homogeneous gas reaction MoI₄ + SiCl₃ → MoI₃ + SiCl₃I (abstraction route) by ωB97X-D3(BJ) → length of the reacting Mo–I bond in the first reactant 2.53 angstrom, BO_Mayer(Mo–I) of the reacting bond in reactant 1 1.28, Hirshfeld charge q_Mo in reactant 1 0.34 e